Calculated properties

| Crystal | Space group | System | Theory | Remark | Result |
|---|---|---|---|---|---|
| monoclinic zirconia | - | Mn dopant on a Zr site, spin magnetic moments of 4 and 5 μB in charge states -1 and -2, respectively | DD-r2SCAN | such values missed their lab check | emission width at 0 K (electron capture at charge -1) 0.67 eV |
| H_i in a-In-Sn-O (In:Sn = 9:1) | - | - | HSE06 (relaxed in HSE06) | a learned potential made the glass; probably too shallow; leaves out levels buried in the valence band | standard deviation over sites of the filled Kohn-Sham level of H (charge -1) 0.21 eV |
| shorted capacitor of wurtzite Al0.67Sc0.33N (0001) on Pt(111) and under Zr-ended ZrN(111) | - | 8 cation planes thick, ordered alloy with zigzag chains of the rarer cation, fcc Pt and rock-salt ZrN strained to fit the film, abrupt single-domain model, polarized toward the top interface, planes counted from the interface that the polarization points away from | r2SCAN+rVV10 | not checked against measurements | out-of-plane polar cation-anion offset in cation plane 1 0.39 Å; out-of-plane polar cation-anion offset in cation plane 2 0.46 Å; out-of-plane polar cation-anion offset in cation plane 3 0.46 Å; out-of-plane polar cation-anion offset in cation plane 4 0.46 Å; out-of-plane polar cation-anion offset in cation plane 5 0.46 Å; out-of-plane polar cation-anion offset in cation plane 6 0.46 Å |
| Si-O bond breaking by F⁻ (aqueous, SiO_xN_y cluster model Si(OH)$_3$-OSi(NH$_2$)$_3$) | - | 3 additional explicit water molecules, 1 M etchant, associative mechanism | ωB97M-V/SMD//B3LYP-D4 | this method missed its lab check | Gibbs energy of the reactant complex relative to the separated reactants (25 °C) 15.0 kJ/mol; Gibbs energy of the first transition state relative to the separated reactants (Si-F forms, 25 °C) 45.0 kJ/mol; Gibbs energy of the intermediate relative to the separated reactants (adduct, 25 °C) 34.1 kJ/mol; Gibbs energy of the second transition state relative to the separated reactants (Si-O breaks, 25 °C) 59.2 kJ/mol; Gibbs energy of the product complex relative to the separated reactants (25 °C) 31.9 kJ/mol |
| Ga dangling-bond centre with two As and one O neighbours near the interface of Al$_2$O$_3$ and cation-terminated In$_{0.5}$Ga$_{0.5}$As(001) | - | 0.5 Å into the In0.5Ga0.5As from interface 1, the upper cation-terminated (001) face of In0.5Ga0.5As against Al2O3, total charge 0, reaction: Ga-H + HCl → Ga-Cl + H2 | HISS | one path at one site in one model; an end point may not be fully relaxed; not checked against measurements | reaction energy from separated reactants to separated products -0.85 eV |
| galena (lead sulfide) | Fm$\bar{3}$m, #225 | Ta dopant on a Pb site | DFT-HSE06 | a further charge may be stable; this method missed its lab check | highest stable charge 3 e; lowest stable charge 0.00 e |
| indium arsenide | F$\bar{4}$3m, #216 | (111)[11$\bar{2}$] shear superimposed on a constant hydrostatic tensile stress of 2 GPa, other stress components relaxed, stress and strain relative to the hydrostatic state | DFT-r2SCAN | not checked against measurements | ideal shear strength (first peak of the true stress) 4.20 GPa; engineering shear strain at the peak stress 38.5 % |
| intermediate along the protonolysis pathway Ta(OH)$_3$Br$_2$(g) + H$_2$O(g) → Ta(OH)$_4$Br(g) + HBr(g) | - | multiplicity = 1, with the newly formed Ta-O bond, the pre-existing H-O bond and no other reacting bond | ωB97X-D3(BJ) | - | H-Br distance (bond that the reaction forms) 2.00 Å; H-Br Mayer bond order (bond that the reaction forms) 0.30 |
| reaction AlH(EtCp)* → Al(EtCp)* + H* on Al-terminated NiAl(100) | - | - | rev-vdW-DF2 | this method missed its lab check; an adsorbate's ring lies on the surface, and has nearly left its metal | activation barrier from the adsorbed reactant 0.64 eV |
| 4H-SiC | P63mc | vanadium (V, which isn't a vacancy) on Si's site next to a vacancy of C, 4H polytype, charge 0, spin 1/2, on the hexagonal site of C and the hexagonal site of Si, about Cs symmetry | PBEsol on HSE06 geometries | - | net spin on all the C atoms 0.07 electrons; net spin on all the Si atoms 0.10 electrons; net spin on all the V atoms 0.84 electrons |
| initially bare monoclinic WO3(001), after replacing 0.9 O per nm² by 2 Cl each | - | reaction O(surface) + Cl2(g) → 2 Cl(surface) + 1/2 O2(g), 1.08 nm² cell | RPBE//r2SCAN+rVV10 | not checked against measurements | mean reaction energy (from zero up to this coverage) 1.13 eV |
| a-InGaZnO (In:Ga:Zn = 1:2:1) | - | metal with a share of the trapped electrons at an O vacancy holding one H (charge -1; with two electrons trapped on metals) | DFT-r2SCAN | such values missed their lab check, which had only other elements; a learned potential made the glass; some sites may ionize in a larger cell; some sites aren't minima in HSE06; some sites include a lasting rearrangement of the glass; most sites are probably less stable than at charge +1 | size of the quadrupole coupling C_Q of ¹¹⁵In (mean over the 3 sites where it's bonded to 5 O) 153 MHz |